{"compound": "zinc-blende InP", "space_group": "F-43m", "system": "N on P's site next to S on P's site, charge +1", "method": "r²SCAN", "Bader charge of In (one atom 1.4 Å from the defect's centre) [e]": 1.02, "Bader charge of In (mean over 2 atoms 3.1 Å from the defect's centre) [e]": 0.96, "Bader charge of In (mean over 2 atoms 3.4 Å from the defect's centre) [e]": 0.88, "Bader charge of P (mean over 4 atoms 3.5 Å from the defect's centre) [e]": -0.82, "Bader charge of In (one atom 4.1 Å from the defect's centre) [e]": 0.95, "Bader charge of In (one atom 4.5 Å from the defect's centre) [e]": 0.88}